First-principles data

At the DFT (r2SCAN) level, diamond-structure Ge (Fd-3m) in which Bi replaces 1.56% of the atoms (N_Bi = 6.8×10²⁰ cm⁻³) (periodic array of neutral dopants, at the undoped r2SCAN lattice) (remark: rough, as the carriers share unlike valleys) shows a mean normal strain (εxx + εyy + εzz)/3 on freeing the cell of 0.528 % and a Δa/a per unit doping concentration of 7.73 Å3.

According to DFT (r2SCAN), GaN:Ge (P63mc, [Ge] = 2.7×10²¹ cm⁻³, 6.25% of N sites) (periodic array of neutral dopants, at the undoped r2SCAN lattice) (remark: not checked against measurements) has a mean normal strain (εxx + εyy + εzz)/3 on freeing the cell of 1.648 %, a (c − c₀)/c₀ expected on cell optimisation of 2.445 %, a strain normal to the c axis if the cell were allowed to relax of 1.249 %, a Δa/a per unit doping concentration of 6.00 Å3 and a calculated band gap change due to dopant-induced lattice strain alone of -0.371 eV.

At the DFT (r2SCAN) level, the 3C polytype of SiC (F-43m) with gallium substituting for 6.25% of the silicon at a dopant density of 3.0×10²¹ cm⁻³ (periodic array of neutral dopants, at the undoped r2SCAN lattice) (remark: not checked against measurements) shows a mean normal strain (εxx + εyy + εzz)/3 on freeing the cell of 0.421 %, a Δa/a per unit doping concentration of 1.39 Å3 and a calculated band gap change due to dopant-induced lattice strain alone of 0.008 eV.

According to DFT (r2SCAN), the 3C polytype of SiC (F-43m) with antimony substituting for 6.25% of the carbon at a dopant density of 3.0×10²¹ cm⁻³ (periodic array of neutral dopants, at the undoped r2SCAN lattice) (remark: not checked against measurements) has a mean normal strain (εxx + εyy + εzz)/3 on freeing the cell of 2.298 %, a Δa/a per unit doping concentration of 7.60 Å3 and a calculated band gap change due to dopant-induced lattice strain alone of 0.045 eV.